Computed values

Q: What does DD-r2SCAN give for Mo at an interstitial site (Mo_i) in monoclinic hafnium dioxide (M_tot = 2 μ_B at q = +2, M_tot = 1 μ_B at q = +1, metastable state at q = +1) (remark: such barriers missed their lab check, and real ones can be far lower)?
A: The classical electron-capture energy barrier from the crossing of the configuration-coordinate curves, initial charge +2 is 0.71 eV and the Marcus electron-capture barrier, q = +2 is 0.63 eV.

Task: estimate the DFT-HSE06 result for P on Si's site next to interstitial H in beta-Si3N4 (space group P63/m) (net spin 1 μB at charge -1 and 0 μB at charge -2) (remark: it has rearranged away from the named sites; one charge is never the lowest (negative U); such barriers missed their lab check, and real ones can be far lower).
Answer: classical electron-capture energy barrier from the crossing of the configuration-coordinate curves, initial charge -1 0.05 eV, Marcus electron-capture barrier, q = -1 0.03 eV and Marcus activation energy for hole capture by the defect in charge state -2 1.63 eV

Task: estimate the DFT-r2SCAN result for the Cl–vacancy complex (Cl_i–V_Si) in elemental silicon (net spin moment: 1 μB for charge +2, 0 μB for charge +1) (remark: may be a broken-symmetry spin state; one charge would lose its carrier to a band; such barriers missed their lab check, and real ones can be far lower).
Answer: hole capture barrier E_b (classical, CCD, initial charge state q = +1) 0.07 eV and Marcus activation energy for hole capture by the defect in charge state +1 0.07 eV

Q: What does DFT-HSE06 give for Ni at the Ga position (Ni_Ga) in gallium mononitride (net spin moment: 3 μB for charge 0, 2 μB for charge -1) (remark: from an extrapolated curve; such barriers missed their lab check, and real ones can be far lower)?
A: The classical electron-capture energy barrier from the crossing of the configuration-coordinate curves, initial charge 0 is 0.47 eV.

Q: What does DFT-HSE06 give for F at an interstitial site (F_i) in monoclinic indium gallium zinc oxide (space group P2/m, monoclinic) (cation-ordered structure, total magnetic moment 2 μB for q = +1 and 1 μB for q = 0, metastable configuration at q = 0) (remark: the same atoms are lower as another defect; the carrier changes its orbital on the way; from an extrapolated curve; such barriers missed their lab check, and real ones can be far lower)?
A: The classical electron-capture energy barrier from the crossing of the configuration-coordinate curves, initial charge +1 is 0.17 eV, the Marcus electron-capture barrier, q = +1 is 0.28 eV, the hole capture barrier E_b (classical, CCD, initial charge state q = 0) is 0.13 eV and the Marcus activation energy for hole capture by the defect in charge state 0 is 0.14 eV.

Task: estimate the DFT-HSE06 result for the vacancy–vacancy complex (V_Si–V_C) in 4H-carborundum (space group P6_3mc, hexagonal) (kk configuration on the C and Si sublattices, M = 1 μ_B (q = -1) and 0 μ_B (q = -2), metastable structure at q = -2) (remark: such barriers missed their lab check, and real ones can be far lower).
Answer: classical electron-capture energy barrier from the crossing of the configuration-coordinate curves, initial charge -1 0.13 eV and Marcus electron-capture barrier, q = -1 0.14 eV

Q: What does DFT-r2SCAN give for Hg on Si's site in alpha-quartz SiO2 (space group P3221) (net spin 1 μB at charge -1 and 0 μB at charge -2, in a metastable form at charge -1) (remark: from an extrapolated curve; such barriers missed their lab check, and real ones can be far lower)?
A: The hole capture barrier E_b (classical, CCD, initial charge state q = -2) is 2.33 eV.

Q: What does DFT-HSE06 give for an O self-interstitial (O_i) in sapphire (aluminium oxide) (net spin moment: 2 μB for charge +2, 1 μB for charge +1) (remark: the same atoms are lower as another defect; the spin is unsure; such barriers missed their lab check, and real ones can be far lower)?
A: The hole capture barrier E_b (classical, CCD, initial charge state q = +1) is 0.28 eV.